First-principles data

tetragonal W2MoAl (P42/mmc, No. 131) was studied in EV93, where its density of states within about 0.4 eV of the Fermi level equals 0.407 states/eV per atom.

Within DFT-r2SCAN, a (0 0 1)-oriented orthorhombic YNiGa2 surface (Cmcm, No. 63) (t_film = 13.1 Å) is found to have a mean distance to the nearest neighbour of 2.541 Å, a distance between the film's outermost nuclei of 12.20 Å and a shortest distance between two atoms of 2.410 Å.

Pb2Sn2S2TeSe (C2/m) was studied in DFT-r2SCAN (remark: doubtful: the cells may differ in a second way, such as a distortion that only some of them made, so their differences needn't come from the stated change), where its volume equals 28.7 Å³ per atom.

Within DFT-r2SCAN, a (0001)-oriented rhombohedral Rh4NiSi2 surface (R-3m, No. 166) (t_film = 13.1 Å) is found to have a magnetic moment of 0.21 μB per atom.

Within SevenNet-0 (machine-learned potential), monoclinic CoAuCu4Sn6 (C2/m, No. 12) is found to have a bulk modulus of 84 GPa.

Within DFT-PBEsol, Hf incorporated on the Ti sublattice (site 1 of 3) in monoclinic Li3Ti4O8 (C2/m, No. 12) (with 25% hafnium) is found to have a density of states within about 0.4 eV of the Fermi level of 0.258 states/eV per atom.

Within PBEsol+DMFT, TlIn3Cu2Cl4Br4 (Amm2) is found to have a calculated band gap of 0.00 eV.

rhombohedral InNiF6 (R-3, No. 148) was studied in MACE-MPA-0 (machine-learned potential), where its lowest optical phonon at the zone centre (negative if imaginary) equals 104.0 cm⁻¹.

a (1 0 0)-oriented monoclinic FePdNi4 surface (C2/m, No. 12) (t_film = 7.5 Å) was studied in DFT-PBEsol, where its work function equals 4.57 eV.

Within DFT-PBEsol, a (010) slab of Tl2Se5 (around 12 angstroms thick, outermost selenium swapped out for sulfur) is found to have an electron affinity of 4.67 eV.

tetragonal Ca5AuZn4 (P4/mmm, No. 123) was studied in DFT-PBEsol, where its formation energy equals -0.31 eV per atom.

Within DFT-HSE06, neutral Y on the Bi site in monoclinic K2YBiS4 (P2/m, No. 10) (32 atoms per supercell) is found to have a calculated widest gap near the Fermi level of 3.220 eV and a calculated gap between filled and empty levels of 3.220 eV.

A (110) slab of SrCaMgP2 (≈8-Å-thick layer with the outermost Ca substituted by Cd, indices in the ordered crystal's lattice basis) was studied in DFT-r2SCAN, where its ionization energy equals 3.93 eV.

A neutral Sr-site vacancy in tetragonal SrCa2YPt (P4/mmm, No. 123) (30 atoms per supercell) was studied in vdW-DF2, where its density of states within about 0.4 eV of the Fermi level equals 0.799 states/eV per atom.

Within HISS, a (1 1 0)-oriented tetragonal MgRu2Al3 surface (P4/mmm, No. 123) (t_film = 8.7 Å) is found to have a work function of 4.43 eV.

Within DFT-PBEsol, tetragonal SrNiGe3 (I4mm, No. 107) is found to have a lowest optical phonon at the zone centre (negative if imaginary) of 110.8 cm⁻¹.